CaB$_{2}$C$_{6}$ (space group Amm2) by r2SCAN, static, by perturbation theory -> static Kurtz–Perry effective NLO coefficient d$_{KP}$ 392.25 pm/V, maximum static SHG coefficient for parallel polarizations 616.63 pm/V